Simulation summary

3C-CSi, N in an interstitial position, 3C polytype, charge +2, spin 1/2, about C2v symmetry, nucleus: Si with 4 C at 1.84 to 1.89 Å, 2.65 Å from the atom with the most spin, mean of 2 alike | hybrid DFT (HSE06) (remark: the isotropic part lacks core polarization) | smallest-magnitude principal value of the ²⁹Si hyperfine tensor: -27.5 MHz | ²⁹Si A-tensor principal component of second-largest magnitude: -28.3 MHz | silicon-29 hyperfine interaction along the principal axis of strongest coupling: -70.5 MHz
gaseous SnCl(NH2), name: amidochlorotin | r2SCAN-D4//ωB97X-D3(BJ) (remark: not checked against measurements) | ionization energy without geometry relaxation: 9.46 eV | first adiabatic ionization energy: 8.94 eV | electron affinity at the fixed neutral geometry: 0.52 eV | AEA: 0.91 eV | first VDE of the corresponding monoanion: 1.49 eV